Simulation summary

[r2SCAN] ZrRu2O5 in C2/c: ρ = 6.79 g/cm^3, energy relative to the most stable decomposition products = 172 meV atom⁻¹, E_coh = 5.96 eV atom⁻¹
[r2SCAN] HMnTi in P4/nmm, no. 129: incompressibility = 106 GPa
[r2SCAN] C2CaO6Sn in P2_1, no. 4: volume per atom = 13 Å3/atom
[r2SCAN+rVV10] SbSc2Te5 in C2/m, no. 12: E_f = -0.9 eV atom⁻¹
[r2SCAN+U] B4Cr2H3Li2O12 in P1, no. 1 (remark: the magnetic order is undecided): net magnetic moment μ = 0.2 μB per atom
[HSE06+D3] CoF7Mo in P-1, no. 2: calculated band gap = 1.8 eV
[r2SCAN] Ga5AlAs6 in P63cm: E_f = -0.5 eV atom⁻¹
[r2SCANh] hexagonal BaSe3Zr: volume per atom = 29 Å3/atom